{"formula": "W2Mn3Fe", "sg": "R-3m", "xc": "DFT-r2SCAN", "density of states at the Fermi level [per eV per atom]": 0.73}